- tetragonal Cu₃Ag in I4/mmm: DFT (r2SCAN) mean Bader basin volume (Cu) 12.0 Å³, mean Bader basin volume (Ag) 15.6 Å³
- monoclinic MgPuO₄ in P2₁/c: DFT (r2SCAN) mean electron mass 3.90 electron masses